Computed values

bilayer of H-WSeTe (Se-W-Te from the bottom) in AbA CbC stacking, bottom-up stacking notation, uppercase anions by optB86b-vdW (remark: not checked against measurements) -> VBM relative to the vacuum level above -4.231 eV, conduction band edge with respect to the vacuum level above the slab -3.345 eV
bilayer of H-WSTe (S-W-Te from the bottom) in AbA CaC stacking, bottom-up stacking notation, uppercase anions by optB86b-vdW (remark: not checked against measurements; rough, as the gap is nearly or fully closed) -> VBM relative to the vacuum level above -3.261 eV, conduction band edge with respect to the vacuum level above the slab -3.213 eV
bilayer of GaSe-type GaInS2 (S-In-Ga-S from the bottom) on HfSe2 in AbC AccA stacking, stacking listed bottom to top, anions in uppercase, layers strained to a common in-plane lattice constant by r²SCAN+rVV10 (remark: not checked against measurements) -> E_VBM(Γ) − E_vac (top side) -5.485 eV, VBM weight on layer 1 from the bottom 100 %, VBM weight on layer 2 from the bottom 0.00 %, EC(M) − E_vac,top -4.633 eV, fraction of the CBM state localized on layer 1 from the bottom 99 %, fraction of the CBM state localized on layer 2 from the bottom 1 %
α-In2Se3-structured bilayer Ga2Te3 with cation coordination 4-6-6-4 and site sequence AbBcA BaCcB from bottom to top, bottom-up stacking notation, uppercase anions by rev-vdW-DF2 (remark: not checked against measurements; rough, as the gap is nearly or fully closed; a layer's own planes slip at some shifts, so it may keep its form only by symmetry) -> VBM relative to the vacuum level above -4.502 eV, conduction band edge with respect to the vacuum level above the slab -4.539 eV
bilayer of GaSe-type Ga2SSe (S-Ga-Ga-Se from the bottom) in AbbA CbbC stacking, bottom-up stacking notation, uppercase anions by HSE06 on r²SCAN+rVV10 geometries (remark: not checked against measurements) -> valence band maximum with respect to the top-side vacuum level, at 0.17 of the Γ→K distance -6.009 eV, VBM weight on layer 1 from the bottom 65 %, VBM weight on layer 2 from the bottom 35 %, EC(M) − E_vac,top -3.403 eV, fraction of the CBM state localized on layer 1 from the bottom 9 %, fraction of the CBM state localized on layer 2 from the bottom 91 %
a parallel bilayer of boron phosphide in Ab Bc stacking, sites lettered from the bottom, anions in capitals by rev-vdW-DF2 (remark: not checked against measurements) -> VBM relative to the vacuum level above -5.209 eV, conduction band edge with respect to the vacuum level above the slab -4.429 eV
6L WSe2 (AbA/BcB/CaC/AbA/CaC/AbA), bottom-up stacking notation, uppercase anions by DFT (LDA) (remark: not checked against measurements) -> VBM relative to the vacuum level above -5.101 eV, conduction band edge with respect to the vacuum level above the slab -4.179 eV
a bilayer of GaSe-type GaInS2 (S-In-Ga-S from the bottom) on SnSe2 in AbC BccB stacking, sites lettered from the bottom, anions in capitals, strained to a common lattice by DFT (LDA) (remark: not checked against measurements) -> VBM relative to the vacuum level above -5.645 eV, conduction band edge with respect to the vacuum level above the slab -5.077 eV
pair of identically oriented GaS monolayers stacked as AbbA BccB, vertical pressure Pz = 1 GPa, site labels in bottom-up order, uppercase anions by rev-vdW-DF2 with spin-orbit coupling (remark: not checked against measurements) -> valence band maximum with respect to the top-side vacuum level, at 0.17 of the Γ→K distance -6.072 eV, VBM weight on layer 1 from the bottom 49 %, VBM weight on layer 2 from the bottom 51 %, conduction band minimum at Γ relative to the top vacuum level -4.097 eV, fraction of the CBM state localized on layer 1 from the bottom 51 %, fraction of the CBM state localized on layer 2 from the bottom 49 %
parallel bilayer of CdI2-type ZnCl2 on GaS in AbbA BcA stacking, stacking listed bottom to top, anions in uppercase, layers strained to a common in-plane lattice constant by optB86b-vdW (remark: not checked against measurements) -> VBM relative to the vacuum level above -6.342 eV, conduction band edge with respect to the vacuum level above the slab -3.838 eV
AbC BaC-stacked antiparallel heterobilayer of CdI2-type ZnBr2 (top) and ZrSe2 (bottom), stacking listed bottom to top, anions in uppercase, layers strained to a common in-plane lattice constant by rev-vdW-DF2 (remark: not checked against measurements) -> VBM relative to the vacuum level above -5.660 eV, conduction band edge with respect to the vacuum level above the slab -5.292 eV
bilayer of GaSe-type Ga2SeTe (Se-Ga-Ga-Te from the bottom) on ZrSe2 in AbC BccB stacking, stacking listed bottom to top, anions in uppercase, layers strained to a common in-plane lattice constant by HSE06 on r²SCAN+rVV10 geometries (remark: not checked against measurements) -> E_VBM(Γ) − E_vac (top side) -5.322 eV, VBM weight on layer 1 from the bottom 0.00 %, VBM weight on layer 2 from the bottom 100 %, EC(M) − E_vac,top -4.628 eV, fraction of the CBM state localized on layer 1 from the bottom 99 %, fraction of the CBM state localized on layer 2 from the bottom 1 %
antiparallel AbC AccA stacking of a GaSe-prototype InS layer on a ZrSe2 layer, stacking listed bottom to top, anions in uppercase, layers strained to a common in-plane lattice constant by rev-vdW-DF2 (remark: not checked against measurements) -> VBM relative to the vacuum level above -5.912 eV, conduction band edge with respect to the vacuum level above the slab -5.343 eV
bilayer of MoSiGeN4 (N-Ge-N-Mo-N-Si-N from the bottom) on WSi2N4 in AbBcBbA CbBaBbC stacking, stacking listed bottom to top, anions in uppercase, layers strained to a common in-plane lattice constant by r²SCAN+rVV10 (remark: not checked against measurements) -> E_VBM(Γ) − E_vac (top side) -4.579 eV, VBM weight on layer 1 from the bottom 99 %, VBM weight on layer 2 from the bottom 1 %, E_CBM(K) − E_vac (top side) -3.688 eV, fraction of the CBM state localized on layer 1 from the bottom 0.00 %, fraction of the CBM state localized on layer 2 from the bottom 100 %
a bilayer of α-In2Se3-type In2Te3 (fourfold side down) on α-In2Se3-type In2Te3 (fourfold side up) in AcBbA BcCaB stacking, sites lettered from the bottom, anions in capitals by optB86b-vdW (remark: not checked against measurements; a layer's own planes slip at some shifts, so it may keep its form only by symmetry) -> VBM relative to the vacuum level above -5.593 eV, conduction band edge with respect to the vacuum level above the slab -5.215 eV
bilayer of H-MoSTe (Te-Mo-S from the bottom) on H-MoSTe (S-Mo-Te from the bottom) in AbA BaB stacking, bottom-up stacking notation, uppercase anions by HSE06 on r²SCAN+rVV10 geometries (remark: not checked against measurements) -> E_VBM(Γ) − E_vac (top side) -6.301 eV, VBM weight on layer 1 from the bottom 50 %, VBM weight on layer 2 from the bottom 50 %, vacuum-aligned CBM at fractional position 0.59 along Γ→K (top-side vacuum reference) -4.957 eV, fraction of the CBM state localized on layer 1 from the bottom 50 %, fraction of the CBM state localized on layer 2 from the bottom 50 %